compound & symmetry & system & method & DOS within ~0.4 eV of E$_F$ [states/eV per atom] \\
\hline
Ba$_7$Al$_{10}$ & R-3m & Zn$_{Al}$ (site 2 of 3), site fraction 1/20 & BEEF-vdW & 0.514 \\
Pt$_3$Se$_4$ & R-3m & - & DFT (LDA) & 0.340 \\